Simulation summary

Formula & System & Method & Remark & Result \\
\hline
gas-phase dissociative electron attachment e⁻ + SnMe3(OMe) → SnMe2(OMe)⁻ + CH3 & - & r2SCAN-D4//ωB97X-D3(BJ) & not checked against measurements & thermochemical onset at 0 K 0.77 eV \\
Si0.5Ge0.5(100)-(2×1), with one H on each dimer atom & etch step (*Ge)2(*SiH)GeH + F2(g) → (*Ge)(*SiH)GeHF + *GeF (F2 breaking the Ge-Ge back bond), 1.22 nm² cell & ωB97M-V//r2SCAN+rVV10 & not checked against measurements; one random arrangement of the alloy & ΔE$_{rxn}$ (separated reactants → product) -5.55 eV \\
a-InGaZnO$_{4}$ model prepared by cooling at 270 K/ps & Zn atom (bonded to 5 O; to 6 O without the defect; 3.98 Å from the defect) at interstitial H (charge -1; as H on metal; nearest metals Zn at 1.7 Å, In at 1.9 Å, Zn at 2.6 Å, Ga at 2.8 Å and Ga at 3.0 Å) & r²SCAN & such values missed their lab check; a learned potential made the glass; usually not the lowest form at this charge & ⁶⁷Zn quadrupolar coupling constant C_Q -18.8 MHz; EFG tensor asymmetry 0.68 \\
gas-phase SiCl$_{2}$I fragmenting into SiClI and atomic chlorine & - & r2SCAN-D4//ωB97X-D3(BJ) & not checked against measurements & bond dissociation energy at 0 K 3.18 eV \\
methylated a-SiO$_{2}$ (SiOCH model) with 2.8 Si-CH$_{3}$ and 1.4 OH per nm² & reaction C-H* + RuO4 → C-(RuO4·H)* at a full inhibitor layer of acetic acid (bound by AcOH + OH* → C2H3O2* + H2O; 0.7 per nm²), at a gas pressure of 10 Pa, in a 1.45 nm² simulation cell & transition-state theory on optB88-vdW//r2SCAN+rVV10 & not checked against measurements; one patch of a glass that a learned potential made; the slab may have a lower form; with estimated vibrations & Arrhenius activation energy E$_{a}$ with the adsorbed state as initial state, T = 250 °C 1.22 eV; log10 of the rate constant from the adsorbed state in s⁻¹ at 250 °C 0.0; common logarithm of the rate coefficient for the reverse process (per second) at 250 °C 0.6; log10 of the forward rate per site in s⁻¹ at 250 °C, ignoring the reverse reaction -5.5 \\
greenockite (CdS) & substitutional copper impurity at the cadmium site ($\mathrm{Cu_{Cd}}$) & DD-RSH-CAM & this charge state isn't settled & d$_{min}$(Cu–S), q = +2 2.28 Å; displacement of Cu from the lattice site in charge state +2 0.33 Å; d$_{min}$(Cu–S), q = 0 2.35 Å; displacement of Cu from the lattice site in charge state 0 0.03 Å; d$_{min}$(Cu–S), q = -1 2.37 Å; displacement of Cu from the lattice site in charge state -1 0.03 Å \\
the reaction CH3* → CH2* + H* on N/Ti-terminated TiN(100) & - & RPBE//rev-vdW-DF2 & not checked against measurements & reaction energy for separately adsorbed reactants and products 1.81 eV \\
the aqueous equilibrium [Pd(H2O)4]²⁺ ⇌ [Pd(OH)(H2O)3]⁺ + H⁺ & - & r2SCAN-D4/SMD//B3LYP-D4 with 12 explicit outer waters & the same calculation in ωB97M-V/SMD missed its lab check; the method's mean absolute error on like measurements is 2.6 log units; a structure keeps a stray imaginary mode & pK_a at 25 °C 0.1 \\